Computed values

| Compound | System | Functional | Remark | Average initial-state O 1s BE shift vs. the same atoms in the defect-free cell [eV] |
|---|---|---|---|---|
| low-density a-InGaZnO4 (ρ = 5.24 g/cm³) | 10 O atoms (those within 4 Å of the defect) at an O vacancy (charge 0; the missing O was bonded to 1 In, 1 Ga and 1 Zn; nearest metals Ga at 1.4 Å, Zn at 1.8 Å, In at 2.2 Å, Zn at 3.0 Å and In at 3.5 Å) | DFT (r2SCAN) | not checked against measurements; a learned potential made the glass | -0.05 |